Within DFT (r2SCAN), MnNiRhGa (space group F-43m) is found to have a G-modulus of 77.4 GPa, a Young's modulus E of 203 GPa, a negative ratio of transverse to axial strain of 0.31, a calculated density of 9.15 g/cm³, a B of 183 GPa and a universal anisotropy factor AU of 1.1. BaMgSe₂O₈ (space group R3̄) was studied in DFT (r2SCAN), where its G-modulus equals 32.4 GPa, its Young's modulus E equals 80.3 GPa, its negative ratio of transverse to axial strain equals 0.24, its calculated density equals 4.49 g/cm³, its B equals 49.4 GPa and its universal anisotropy factor AU equals 1.0. Within DFT (r2SCAN), Al₅CuPdLa (space group Imm2) is found to have a G-modulus of 58.8 GPa, a Young's modulus E of 147 GPa, a negative ratio of transverse to axial strain of 0.25, a calculated density of 5.10 g/cm³, a B of 99.2 GPa and a universal anisotropy factor AU of 0.13. TiLi₂Cs₂S₄ (space group P4₂/mcm) was studied in r2SCAN+rVV10, where its G-modulus equals 14.5 GPa, its Young's modulus E equals 36.2 GPa, its negative ratio of transverse to axial strain equals 0.24, its calculated density equals 3.16 g/cm³, its B equals 23.4 GPa and its universal anisotropy factor AU equals 0.21.